{"compound": "CaTaFe4", "space_group": "F-43m", "method": "r²SCAN", "density of states within about 0.2 eV of the Fermi level [states/eV per atom]": 0.354, "spin polarisation near the Fermi level [%]": -10.25, "largest spin moment on one atom [μB]": 2.337}